Calculations on a Ga atom (bonded to 5 O; to 4 O without the defect; 2.48 Å from the defect) at interstitial H (charge -1; as a hydroxyl; nearest metals Zn at 2.3 Å, Ga at 2.5 Å, Zn at 2.8 Å, Ga at 2.9 Å and Ga at 3.2 Å) in amorphous InGaZnO4 with r2SCAN meta-GGA (remark: not checked against measurements; a learned potential made the glass; it may ionize in a larger cell; metals trap two of the electrons, and in HSE06 such forms are almost never as stable as charge +1; includes a lasting rearrangement of the glass; without the cell's charged background, about 0.2 eV higher per unit of positive charge; with the core hole its sign may differ) yield an initial-state Ga 1s binding-energy shift (relative to its element's mean in the defect-free film) of 0.06 eV and an initial-state Ga 1s binding-energy shift (relative to the same atom without the defect) of 0.00 eV.